Benchmark for Sr4AlNbO8 (P21/c)

Static dielectric constant: calculated: r2SCAN meta-GGA 28.7 | expt.: 22 (ceramic, microwave frequency)